- cubic WSi (P2_13): r²SCAN plasma frequency 4.11 eV, square root of the mean-square Fermi velocity 4.26 ×10⁵ m/s, interconnect figure of merit ρλ 12.6 ×10⁻¹⁶ Ω m²
- monoclinic CaMgAuAl (C2/m): r²SCAN plasma frequency 4.08 eV, square root of the mean-square Fermi velocity 6.04 ×10⁵ m/s, interconnect figure of merit ρλ 19.3 ×10⁻¹⁶ Ω m², minimum plasma frequency 3.43 eV, largest principal value of ωp 4.54 eV, product of bulk resistivity and mean free path (ρ0λ) along the optimal axis 16.6 ×10⁻¹⁶ Ω m²
- trigonal BaCaPt2Zn2 (P-3m1): r²SCAN plasma frequency 4.27 eV, square root of the mean-square Fermi velocity 7.26 ×10⁵ m/s, interconnect figure of merit ρλ 20.6 ×10⁻¹⁶ Ω m², minimum plasma frequency 2.12 eV, largest principal value of ωp 5.01 eV, product of bulk resistivity and mean free path (ρ0λ) along the optimal axis 15.5 ×10⁻¹⁶ Ω m²
- Ca5Sb3 (P63/mcm): r2SCAN+rVV10 plasma frequency 0.62 eV, square root of the mean-square Fermi velocity 2.03 ×10⁵ m/s, interconnect figure of merit ρλ 290 ×10⁻¹⁶ Ω m², minimum plasma frequency 0.42 eV, largest principal value of ωp 0.89 eV, product of bulk resistivity and mean free path (ρ0λ) along the optimal axis 143 ×10⁻¹⁶ Ω m²
- hexagonal La3Ge5 (P-62c): r²SCAN plasma frequency 2.54 eV, square root of the mean-square Fermi velocity 5.10 ×10⁵ m/s, interconnect figure of merit ρλ 40.4 ×10⁻¹⁶ Ω m², minimum plasma frequency 1.30 eV, largest principal value of ωp 2.97 eV, product of bulk resistivity and mean free path (ρ0λ) along the optimal axis 30.3 ×10⁻¹⁶ Ω m²
- SrZr2Pt2 (I4/mmm): r²SCAN plasma frequency 3.48 eV, square root of the mean-square Fermi velocity 4.52 ×10⁵ m/s, interconnect figure of merit ρλ 19.7 ×10⁻¹⁶ Ω m², minimum plasma frequency 3.33 eV, largest principal value of ωp 3.55 eV, product of bulk resistivity and mean free path (ρ0λ) along the optimal axis 19.3 ×10⁻¹⁶ Ω m²
- tetragonal Ca2Ga3Al4Ge (P-4m2): r²SCAN plasma frequency 5.09 eV, square root of the mean-square Fermi velocity 9.58 ×10⁵ m/s, interconnect figure of merit ρλ 20.4 ×10⁻¹⁶ Ω m², minimum plasma frequency 1.86 eV, largest principal value of ωp 6.09 eV, product of bulk resistivity and mean free path (ρ0λ) along the optimal axis 14.9 ×10⁻¹⁶ Ω m²
- Hf4GeC3 (P63/mmc): r²SCAN plasma frequency 4.63 eV, square root of the mean-square Fermi velocity 7.15 ×10⁵ m/s, interconnect figure of merit ρλ 17.2 ×10⁻¹⁶ Ω m², minimum plasma frequency 4.35 eV, largest principal value of ωp 4.76 eV, product of bulk resistivity and mean free path (ρ0λ) along the optimal axis 16.3 ×10⁻¹⁶ Ω m²